Calculated properties

formula, symmetry, case, functional, remark, result
Ti5Si, Cmmm, "Mn substituting for Ti (site 1 of 3), 1 in 30", WC, -, electronic DOS in a window of about ±0.4 eV centered on the Fermi energy 1.320 states/eV per atom
trigonal CoCu2Al3, #156, -, PBEsol, -, heat of formation -0.13 eV per atom
hexagonal Ni3GaTe2, #194, "2D slab, 4-layer stack", r2SCAN+D3(BJ), -, E_vac − EF 4.37 eV
orthorhombic CaCuO2, #65, -, PBEsol+SOC, -, electronic DOS in a window of about ±0.4 eV centered on the Fermi energy 0.361 states/eV per atom
orthorhombic La2Ni2Ga (100) surface, #65, thickness t = 9.8 Å, r²SCAN, -, E_vac − EF 2.95 eV
trigonal Hf3S5Te, #157, "2D slab, layer number N = 1", HSE06+BSE, -, ground-state direct-exciton binding energy 0.634 eV; lowest dipole-allowed exciton energy 1.499 eV
monoclinic In5NP3As (010) surface, #8, thickness t = 8.1 Å, r²SCAN, -, theoretical bandgap 1.27 eV
rhombohedral Ga5P2Sb3 (11-20) surface, #160, thickness t = 6.2 Å, TASK, -, ionization potential 5.04 eV
Hf2N2O, P21/m, "(010) surface, 6.8 Å film", BEEF-vdW, -, CBM depth below vacuum 2.67 eV
monoclinic GeAs5, #12, -, HSE06, -, heat of formation 0.17 eV per atom
monoclinic CaSnAs2O8, #12, "V_O⁰ (site 3 of 3), pure-element reservoirs, 48-atom supercell", r²SCAN, -, formation enthalpy 3.19 eV
tetragonal TaV2Ga, #123, "Si_Ga, 1 of 8 replaced", PBEsol, -, substitutional energy -0.69 eV
orthorhombic BiAsSe (110) surface, #62, thickness t = 3.5 Å, mBEEF, doubtful: it includes the strain energy of another functional's geometry, surface formation energy 0.21 J/m^2
cubic MnRuCoGa (110) surface, #216, thickness t = 6.1 Å, r²SCAN, -, surface formation energy 2.00 J/m^2
triclinic Bi3SbAsSe2, #2, -, PBEsol, -, electronic DOS in a window of about ±0.4 eV centered on the Fermi energy 0.329 states/eV per atom; excess enthalpy over a mechanical mixture of C2/m Bi3Sb2Se2 and C2/m Bi3As2Se2 5.625 meV/atom
tetragonal NiAg2Cu4, #107, "Cu_Ni⁰, pure-element reservoirs, 35-atom supercell", PET-OMat-S (machine-learned potential), -, formation enthalpy -0.08 eV